Calculated properties

According to DFT-PBEsol, monoclinic InAl3PAs3 (space group Pm) has a lattice constant a of 6.634 Å, a b-axis lattice constant of 4.038 Å, a unit-cell parameter c of 6.999 Å, a D_calc of 3.999 g/cm^3, an average nearest-neighbour interatomic distance of 2.444 Å and an angle between the a and c axes of the conventional cell of 90.08 deg.
At the SevenNet-l3i5 (machine-learned potential) level, tetragonal LiVF4 (space group I41md) ((100) biaxial strain, ε_∥ = +3.6%, ε_⊥ = 0) shows a strain energy of 12.17 meV/atom and a mean in-plane stress σ_∥ (positive = tensile) of 4.278 GPa.